Simulation summary

PBE run on NiPtSi2Ti2 in P21/m, (010) surface, 5.6 Å film finished: DOS near E_F (about ±0.2 eV) = 1.004 states/eV per atom
r2SCAN+rVV10 run on SnGe in C2/m, (100) surface, 16.1 Å film finished: E_vac − E_F = 4.5 eV
PBEsol run on Si5Ge3 in P-43m, neutral Si-on-Ge antisite, 32-atom cell finished: average outward breathing displacement of the defect's nearest neighbours = -0.039 Å, maximum host-atom displacement Δr_max = 0.039 Å
PBEsol run on InGa2AlP4 in R3m, neutral P vacancy (next to 3 Al and 1 Ga), 32-atom cell finished: average outward breathing displacement of the defect's nearest neighbours = -0.112 Å, maximum host-atom displacement Δr_max = 0.397 Å